Computed values

AgHSe [Aem2], (100)-plane biaxial strain: +1% / r2SCAN+rVV10 / theoretical bandgap energy 1.3 eV
Na2LaBiTe3S [Pm] / PBEsol (remark: doubtful) / hole effective mass (harmonic mean over directions) 0.762 mₑ
InAl3P3Bi [P3m1], under 1.5 GPa / N12 / density of states within about 0.2 eV of the Fermi energy 0.123 states/eV per atom
SrSnPbTe3 [Imm2] / r2SCAN / density 6.259 g/cc / mean nearest-neighbour (NN) spacing 3.243 angstrom / cell parameter a 4.634 angstrom / unit cell dimension b 6.536 angstrom / c-axis lattice parameter 13.95 angstrom / average distance from the Sr site to its 6 nearest neighbors 3.314 angstrom